WF6 on clean Mo(110), adsorbed as the whole molecule, 0.89 per square nanometre; rev-vdW-DF2 (remark: partly dissociated, with a bond stretched by over 18%; at best metastable, as a reacted form is lower in r2SCAN+rVV10); shortest bond from adsorbate W to surface Mo: 2.50 Å
WF6 on clean β-Mo2N(001), adsorbed as the whole molecule, 0.69 per square nanometre; vdW-DF2 (remark: the surface is metastable, as it has a lower form); shortest bond from adsorbate W to surface Mo: 2.71 Å